{"formula": "the reaction Rh(cyclo[C(CHCH3)CHCHCHCH])(chd)* → Rh(chd)* + cyclo[C(CHCH3)CHCHCHCH]* on Rh(100)", "case": "chd: 1,3-cyclohexadiene", "xc": "rev-vdW-DF2", "remark": "the barrier may be far too high, as the path may not begin at the reactant's lowest pose; the path may not begin at the reactant's pose; DFT didn't follow the whole path", "Rh-C distance in the transition state (breaking bond) [Å]": 2.36, "magnitude of the transition state's imaginary frequency (rigid slab) [cm-1]": 157, "net Bader charge on the adsorbate in the transition state [e]": -0.32, "zero-point correction to the forward barrier [eV]": -0.02}